Simulation summary

With HSE06 hybrid DFT, we obtain for AlGa2AsTeS2 [#8] (remark: doubtful: it includes the strain energy of another functional's geometry) a mixing enthalpy with respect to Cm Ga2AlAsTe3 and Cm Ga2AlAsS3 of 51.20 meV per atom.